Calculated properties

## gas-phase protolysis Cu(hfac)(vtms) + H2O2 → Cu(vtms)(OOH) + Hhfac, Hhfac: hexafluoroacetylacetone (enol), hfac: hexafluoroacetylacetonate, vtms: vinyltrimethylsilane, SiC5H12
ωB97X-D3(BJ) results
internuclear separation of the reacting Cu–O bond in the first reactant: 1.97 Å
Mayer bond order (MBO) of the reactive Cu–O bond in the first reactant: 0.84
Hirshfeld charge q_Cu in reactant 1: 0.46 e
H–O interatomic distance for the bond undergoing reaction in the second reactant: 0.97 Å
MBO(H–O) for the reacting bond in the second reactant: 0.98

## Sb_6 on hydroxylated monoclinic HfO₂(1̄11) (2.3 terminal, 2.3 bridging OH per nm²), lowest-energy isomer identified, without surface reaction
HSE06+D3(BJ)//r2SCAN+rVV10 results
remark: the same calculation in r2SCAN+rVV10 missed its lab check
E_b = [n E_adatom/slab − E_cluster/slab − (n − 1) E_slab]/n: 1.51 eV
E_b = (E_slab + n E_atom − E_cluster/slab)/n: 2.57 eV
splitting energy into 4-atom + 2-atom adsorbed clusters: 0.83 eV

## Ni/Si-terminated NiSi(010) slab with Mg substituted for one of its top-layer Si atoms, lattice parameters b < a < c
r2SCAN+rVV10 on rescaled rev-vdW-DF2 geometries results
remark: the same calculation in rev-vdW-DF2 missed its lab check on pure metals
E_f(Mg_Si) with respect to solid Mg and Si: -0.33 eV
segregation energy ΔE_seg referenced to a like site 5.0 Å beneath the surface (negative values favour this site): -1.17 eV

## amorphous InGaZnO4 with 6.9 OH per nm², band of the torsion of OH bonded to Ga (one mode per cell) at the reacting site after the step O-H* + O-AlMe2* → (O)2AlMe* + CH4 (earlier: AlMe3 monomer binds at O-H and loses Me as CH4), 1.2 nm² cell
r2SCAN+rVV10 results
remark: such values missed their lab check in r2SCAN+rVV10; one small patch, and a learned potential made the glass; noisy force constants; the product may have lower forms
wave number (harmonic): 543 cm^-1
harmonic wavenumber after deuteration (H → D): 394 cm^-1

## C₂H₅-precovered Ru(0001) (3.9 C₂H₅ per nm²) with adsorbed RuCl₂(CO)₃, simulation cell of 1.02 nm² in the surface plane
optB88-vdW//rev-vdW-DF2 results
remark: the same calculation in rev-vdW-DF2 missed its lab check on clean surfaces; an adsorbed state may be short-lived; it may split as it lands
change in adsorbate binding energy from the clean surface (positive = weakened, negative = strengthened): 0.40 eV

## Pt at the metal/ceramic-type coincidence boundary joining Cu(111) to the Si-terminated (111) face of 3C-SiC, one impurity atom per 0.72 nm², near-coincidence match of 13:9 surface cells, in-plane rotation 13.9°, misfit accommodated by straining SiC -1.4% and -1.4%
r2SCAN results
remark: this method missed its lab check; an idealized interface, with no sites tried inside the SiC; the conductor would break within itself first
solute-induced change in the work of separation per solute atom in the Rice-Wang model, solute on the Cu side after fracture (negative = embrittling): 0.34 eV
segregation-induced change in ideal work of fracture per unit area, solute ending up on the Cu fracture surface: 0.08 J m-2

## O at a subsurface interstitial site of the Si-terminated hexagonal-phase MoSi₂(101̄1) surface, 4 O adatoms per cell (5.6 nm⁻²), the most weakly bound one moved to its preferred site between 2.15 and 4.3 Å deep while the rest remain adsorbed
RPBE on rescaled rev-vdW-DF2 geometries results
remark: the same calculation in rev-vdW-DF2 missed its lab check on pure metals
energy relative to the O adatom: 3.42 eV

## amorphous SiO2 with 4.1 Si-CH3 per nm², C atom (in a molecule with no bond to the surface; bonded to H and 2 C; one of 5 alike) of intact adsorbed PhSH, coverage 0.69 per nm²
PBEsol ΔSCF on r2SCAN+rVV10 geometries results
remark: not checked against measurements; one small patch, and a learned potential made the glass
core-level C 1s binding-energy shift (relative to C bonded to H and 2 C in gaseous PhSH, a mean over 5 such atoms): -1.16 eV

## hydroxyl-covered wurtzite-type ZnO(0001) bearing 5.6 bridge-bonded OH groups per square nanometer, O atom (bonded to 2 H, and to Zn of the surface; donating 2 H bonds to O) of intact adsorbed H2O, areal coverage of 0.92 per square nanometer
r2SCAN ΔSCF on r2SCAN+rVV10 geometries results
remark: the slab has an unscreened polarization field; the slab's own field lowers the top's lines by roughly 0.2 eV against the substrate's; a bond of the surface opens
E_B(O 1s) (adsorbate-free surface E_vac = 0, calibrated to one experimental line): 535.40 eV
ΔBE(O 1s) vs. the substrate peak: 2.12 eV
O 1s XPS shift due to initial-state effects, measured from the substrate's own peak: 0.44 eV

## amorphous oxide of In and Ga in the atomic ratio 1:5, O atom (bonded to 2 In and 1 Ga; 3.61 Å from the defect) at interstitial H (charge +1; as a hydroxyl; nearest metals Ga at 2.3 Å, Ga at 2.5 Å, Ga at 2.6 Å, Ga at 3.0 Å and Ga at 3.2 Å)
r2SCAN results
remark: such values missed their lab check; a learned potential made the glass; the sign means little, as η is near 1
nuclear quadrupole coupling constant C_Q of ¹⁷O: 4.99 MHz
EFG tensor asymmetry: 0.98

## the reaction Si3H8* → SiH3SiHSiH3* + H* on Si-terminated NbSi2(10-12) precovered with 5.2 I per nm², 1.53 nm² cell
optB88-vdW//rev-vdW-DF2 results
remark: the same calculation in rev-vdW-DF2 missed its lab check on clean surfaces' barriers; the layer rearranges into a higher form than its reference, and a lower one may exist; it binds differently on the clean surface
E_TS(covered) − E_TS(clean), both relative to the gas phase: 0.71 eV

## N₃Nb₄ [I4/mmm, #139], one F atom captured by the Nb monovacancy, energetically most favorable Nb site, F adjacent to 5 Nb and 12 N
r2SCAN results
shortest fluorine-niobium distance: 2.40 Å
shortest fluorine-nitrogen distance: 3.02 Å
off-center displacement of F from the vacancy at the nearest ideal Nb site: 2.06 Å

## bare Ti(0001) slab, surface Ti atom (bonded to H and 9 Ti, and to N of the adsorbate; 0.1 Å above the adsorbate-free surface's top heavy atom) beside the adsorbed product of the step NH3 → NH2* + H* (NH3 dissociates at a bond to H), areal coverage of 0.84 per square nanometer
r2SCAN+rVV10 results
remark: the product may have lower forms
bond length d(Ti-H): 1.98 Å
shortest Ti–Ti bond length: 2.82 Å
longest Ti–Ti bond: 2.97 Å
Ti–N(ads) bond length: 2.17 Å

## reaction Al(CH3)(Cp)* → Al(CH3)* + (Cp)* on Al/Ir-terminated IrAl(110)
harmonic transition-state theory on RPBE//rev-vdW-DF2 results
remark: an adsorbate's ring lies on the surface, and has nearly left its metal
log10 k_fwd (s⁻¹) at 200 °C: 9.8
log10 k_fwd (s⁻¹) at 300 °C: 10.4
log10 k_fwd (s⁻¹) at 400 °C: 10.9

## (Li, P) co-doped layered hexagonal AlN with 12.5% Li and 12.5% P on the cation sites, layers held flat, zero pressure, one Al₃₆Li₆P₆N₄₈ SQS
PBEsol results
remark: not checked against measurements
energy relative to the wurtzite-type (B4) structure: 128.5 meV per formula unit

## amorphous oxide of In and Zn in the atomic ratio 1:1, In atom (with a share of the trapped electrons; neighbours O at 2.12, 2.13, 2.14 and 2.24 Å; nearest metal Zn at 2.66 Å; 3.12 Å from the defect) at interstitial H (charge -1; as a hydroxyl; nearest metals In at 2.5 Å, In at 2.7 Å, In at 2.8 Å, In at 2.8 Å and In at 3.1 Å)
r2SCAN results
remark: a learned potential made the glass; it may ionize in a larger cell; metals trap two of the electrons, and in HSE06 such forms are almost never as stable as charge +1
Δn_s in the atomic sphere relative to the same atom without the defect: 0.09

## 3C-GaP, Te_{P}-Hᵢ, charge +1, spin 1/2, about Cs symmetry, nucleus: Ga with 4 P at 2.36 to 2.62 Å, with the most spin
PBEsol on HSE06 geometries results
remark: this charge is never the stable one
local spin population from Voronoi analysis: 0.220 electrons

## thermal atomic layer deposition of nickel on Ni(111) from bis(cyclopentadienyl)nickel, then CH₃CH₂I, then H₂, doses: 10 Pa for 2 s then 100 Pa for 10 s then 100 Pa for 10 s, with 5 s purges
a mean-field microkinetic model on RPBE//rev-vdW-DF2 (worse than guessing on published processes) results
remark: this model missed its lab check; the model has no sink for the precursor's carbon, so any that stays limits growth; no growth of Ni; that may be false, as this functional puts deposition too far uphill
net growth per cycle (GPC) of Ni at 100 °C: 0.00 atoms/nm²
net growth per cycle (GPC) of Ni at 200 °C: 0.00 atoms/nm²
net growth per cycle (GPC) of Ni at 300 °C: 0.00 atoms/nm²
net growth per cycle (GPC) of Ni at 400 °C: 0.00 atoms/nm²

## bixbyite In₂O₃, Cᵢ center, defect charge of +4
PBEsol results
d_C–O (3 nearest O): 1.29 Å
spring constant along the C–O axis for each of the 3 nearest O atoms: 35.6 eV/Å²
nearest-neighbor C–In distance: 2.60 Å
bond-stretching force constant k between C and its nearest In neighbor: 6.1 eV/Å²

## AsGa [F4̄3m, #216], substitutional Mn on the Ga site at the Ga core of a Lomer dislocation, Burgers vector 1/2⟨110⟩, line along ⟨110⟩, glide plane (001), core structure: 5/7 ring, one defect per 16.0 Å of line
r2SCAN results
remark: this method missed its lab check in Si; may be much too strong, as the cell's other dislocations add to the shear; includes the potential of a charged line, which depends on the cell; the crystal between the cell's cores is strongly sheared
defect–dislocation binding energy at E_F = E_V + 0.24 eV, positive for attraction: 0.40 eV
defect–dislocation binding energy at E_F = E_V + 0.37 eV, positive for attraction: 0.27 eV

## alpha-Al₂O₃, F_{O}-Y_{Al}, q = 0, S = 1/2, approximately C1 symmetry
PBEsol on HSE06 geometries results
remark: this charge is never the stable one
total aluminum spin population: 0.33 electrons
total fluorine spin population: 0.11 electrons
total oxygen spin population: 0.27 electrons
total yttrium spin population: 0.29 electrons

## Zr adatom on a free-standing 1T-HfSe₂ monolayer with a nearest-neighbour Se divacancy across the layer, one vacancy in the top and one in the bottom face
r2SCAN+rVV10 results
remark: this method missed its lab check; the empty opening is metastable
E_b at the lowest-energy site, relative to the free atom (positive = bound): 5.12 eV
E_TS (through-sheet penetration, free atom = 0): -3.91 eV
energy change on moving one Zr atom from the bulk to its most stable site: 0.83 eV
transition-state energy of through-layer migration, bulk zirconium as reference: 2.05 eV
relative energy of the deepest site (zero: adatom on pristine sheet): -0.65 eV
relative energy of the pass-through transition state (zero: adatom on pristine sheet): 0.57 eV

## reaction Co(tmeda)Cl2(g) + 3 SiH3CH3(g) → CoSi2(s) + tmeda(g) + SiCl2(g) + 3/2 C2H2(g) + 15/2 H2(g), tmeda: tetramethylethylenediamine
RPBE//rev-vdW-DF2 results
remark: this method missed its lab check, putting depositions too far uphill
electronic energy change of the reaction, ΔE: 4.99 eV
reaction free energy at 200 °C with each gas at 1 bar: 0.12 eV
reaction free energy at 300 °C with each gas at 1 bar: -0.69 eV
reaction free energy at 400 °C with each gas at 1 bar: -1.53 eV

## Ga-site vacancy close to the interface of SiO₂ on the polar GaN faces, 5.9 Å into GaN from interface 1, Ga-face GaN (0001) / SiO₂, 4-fold N coordination
HISS results
remark: one site in one model; not converged with the cell's size; an unsure charge correction; the same calculation in HSE06 missed its lab check
ε(-1/-2) − E_VBM, GaN: 2.11 eV
ε(-2/-3) − E_VBM, GaN: 2.54 eV